DFT results

gaseous Co(vtms)(CO)2(NO)⁺, doublet, cation of: dicarbonyl(nitrosyl)(vinyltrimethylsilane)cobalt
functional: ωB97X-D3(BJ)
Hirshfeld spin population on the vinyltrimethylsilane ligand: 0.05
lowest Hirshfeld spin population among the carbonyl ligands: 0.01
highest Hirshfeld spin density on any one CO ligand: 0.02
Hirshfeld spin population of the NO ligand: -0.80